Calculated properties

1. AlInMgSc in Pmmm: r²SCAN shortest Mg–In distance 3.04 Å, shortest Sc–Al distance 3.04 Å